DFT results

LiHg₂InSe₂S₂ [P4̄], +2% biaxial strain in the (001) plane
functional: mBEEF
calculated energy gap: 1.07 eV

InSb₄Te₇ [P3̄m1], -0.8% biaxial strain in the (0001) plane
functional: rev-vdW-DF2
mean atomic volume: 32.0 Å³/atom

Hf₂ZnAl [Amm2]
functional: r2SCAN meta-GGA
N(E) within ~0.2 eV of EF: 0.640 states/eV per atom
Fermi velocity averaged over the Fermi surface: 4.584 10⁵ m/s
energy difference ΔE with respect to the Pmmm phase: -56.58 meV per atom

Ir₃Co₄ [Immm], at 3 GPa
functional: PBEsol+DMFT
largest persistent d-electron local moment in the paramagnet: 0.457 μ_B
max. d-shell μ_inst: 1.553 μ_B
quasiparticle mass enhancement: 1.587